With LAK on r²SCAN geometries, we obtain for a Zn atom (bonded to 5 O; 2.34 Å from the defect) at interstitial H (charge -1; as a hydroxyl; nearest metals Zn at 2.3 Å, Ga at 2.5 Å, Zn at 2.8 Å, Ga at 2.9 Å and Ga at 3.2 Å) in amorphous-phase InGaZnO4 (remark: such values missed their lab check; a learned potential made the glass; it may ionize in a larger cell; metals trap two of the electrons, and in HSE06 such forms are almost never as stable as charge +1; includes a lasting rearrangement of the glass) a quadrupole coupling C_Q of ⁶⁷Zn of -21.8 MHz. With r²SCAN, we obtain for a Zn atom (bonded to 4 O at 1.89 to 2.21 Å) in a-GaZnO (Ga:Zn = 1:2) (pristine structure from quench run 2) (remark: such values missed their lab check; a learned potential made the glass) a quadrupole coupling C_Q of ⁶⁷Zn of 37.3 MHz and a field-gradient asymmetry η of 0.30. With LAK on r²SCAN geometries, we obtain for a Zn atom (neighbours O at 2.01, 2.02, 2.06 and 2.23 Å; H at 1.78 Å; nearest metal In at 2.97 Å; 1.78 Å from the defect) at interstitial H (charge -1; as H on metal; nearest metals Zn at 1.8 Å, In at 1.9 Å, Ga at 2.7 Å, In at 3.2 Å and Ga at 3.2 Å) in amorphous 1:3:2 indium-gallium-zinc oxide (remark: such values missed their lab check; a learned potential made the glass; usually not the lowest form at this charge) a quadrupole coupling C_Q of ⁶⁷Zn of 19.9 MHz and a field-gradient asymmetry η of 0.49. With r²SCAN, we obtain for a Zn atom (bonded to 4 O; 3.74 Å from the defect) at an O vacancy holding two H (charge 0; as two H on metals; the missing O was bonded to 4 Zn; nearest metals Zn at 1.7 Å, Zn at 1.8 Å, Zn at 2.8 Å, Zn at 2.9 Å and Zn at 3.7 Å) in amorphous Ga-Zn oxide (Ga:Zn = 1:5) (remark: such values missed their lab check; a learned potential made the glass; the sign means little, as η is near 1) a quadrupole coupling C_Q of ⁶⁷Zn of -21.1 MHz and a field-gradient asymmetry η of 0.96. Calculations on a Zn atom (neighbours O at 1.87, 1.91, 1.99 and 2.15 Å; nearest metal Ga at 3.10 Å; 1.85 Å from the defect) at an O vacancy (charge +2; the missing O was bonded to 1 In, 1 Ga and 2 Zn; nearest metals Zn at 1.9 Å, Ga at 2.0 Å, In at 2.0 Å, Zn at 2.7 Å and Zn at 3.7 Å) in amorphous In-Ga-Zn oxide (In:Ga:Zn = 2:1:1) with r²SCAN (remark: such values missed their lab check; a learned potential made the glass; includes a lasting rearrangement of the glass; the sign means little, as η is near 1) yield a quadrupole coupling C_Q of ⁶⁷Zn of -23.9 MHz and a field-gradient asymmetry η of 0.89. Calculations on a Zn atom (bonded to 5 O at 2.03 to 2.13 Å) in amorphous 4:2:3 indium-gallium-zinc oxide (pristine structure from quench run 2) with LAK on r²SCAN geometries (remark: such values missed their lab check; a learned potential made the glass) yield a quadrupole coupling C_Q of ⁶⁷Zn of 6.4 MHz. With LAK on r²SCAN geometries, we obtain for a Zn atom (bonded to 4 O; 2.60 Å from the defect) at interstitial H (charge +1; as a hydroxyl; nearest metals Ga at 2.3 Å, Zn at 2.4 Å, Zn at 2.5 Å, Zn at 2.6 Å and In at 3.1 Å) in amorphous 1:1:2 indium-gallium-zinc oxide (remark: such values missed their lab check; a learned potential made the glass) a quadrupole coupling C_Q of ⁶⁷Zn of 31.0 MHz. With r²SCAN, we obtain for a Zn atom (bonded to 4 O; 3.68 Å from the defect) at interstitial H (charge -1; as H on metal; nearest metals Zn at 1.8 Å, Zn at 1.9 Å, In at 2.1 Å, Zn at 2.9 Å and Zn at 3.0 Å) in amorphous In-Zn oxide (In:Zn = 1:3) (remark: such values missed their lab check; a learned potential made the glass; usually not the lowest form at this charge) a quadrupole coupling C_Q of ⁶⁷Zn of 30.7 MHz and a field-gradient asymmetry η of 0.63.